Computed values

monoclinic Fe2As2O7 (#14) by PBEsol+DMFT → largest persistent d-electron local moment in the paramagnet 3.842 Bohr magnetons, largest unscreened (instantaneous) d-shell local moment 3.866 Bohr magnetons
SrCu2O3 (Cmmm), -3% uniaxial strain along [001] by PBEsol+DMFT → largest persistent d-electron local moment in the paramagnet 0.799 Bohr magnetons, largest unscreened (instantaneous) d-shell local moment 0.922 Bohr magnetons
VMnPd6 (P4/mmm) by PBEsol+DMFT → largest persistent d-electron local moment in the paramagnet 4.066 Bohr magnetons, largest unscreened (instantaneous) d-shell local moment 4.143 Bohr magnetons
trigonal NaPdAu3C6N6 (#149) by PBEsol+DMFT → largest persistent d-electron local moment in the paramagnet 1.370 Bohr magnetons, largest unscreened (instantaneous) d-shell local moment 1.553 Bohr magnetons